a-SiO₂ with an OH site density of 4.1 sites/nm², reaction O-H* + HfCp(NMe2)3 → O-Hf(C5H5)(NMe2)2* + HNMe2 (HfCp(NMe2)3 = (cyclopentadienyl)tris(dimethylamido)hafnium) at a full inhibitor layer of butylphosphonic acid (bound by BuPO3H2 + OH* → PC4H10O3* + H2O; 3.4 per nm²), surface cell area 1.45 nm², p = 10 Pa | transition-state theory on ωB97M-V//r2SCAN+rVV10 (remark: not checked against measurements; from a constrained structure, not a true saddle; one patch of a glass that a learned potential made; the slab has a lower form; the true top may be higher; with estimated vibrations) | log10 of the rate constant from the adsorbed state in s⁻¹ at 250 °C -8.5